First-principles data

crystal  symmetry  functional  lowest ω_opt(Γ) (< 0 if imaginary) [cm⁻¹]
As2Se3  C2/m  HSE06+D3(BJ)  53.63
cubic HfAuAgZn  F4̄3m  DFT (PBEsol)  101.4